{"compound": "URh₂Zn₂", "space_group": "No. 139", "method": "r2SCAN", "remark": "the magnetic order is undecided", "net magnetic moment [μB/atom]": 0.00}
{"compound": "HfO2: monoclinic HfO2 with 4 O added, structure 58ce1d", "method": "PBEsol", "energy from the start [eV]": 0.10}
{"compound": "ZrCu₂Zn (111) surface", "space_group": "No. 225", "method": "r2SCAN+rVV10", "surface energy [J/m2]": 2.20}
{"compound": "Y5I", "space_group": "P-3m1", "method": "r2SCAN", "density [g/cm³]": 4.78, "energy above competing phases [meV/atom]": 100, "cohesive energy [eV/atom]": 3.91, "states at Fermi level [per eV per atom]": 0.81}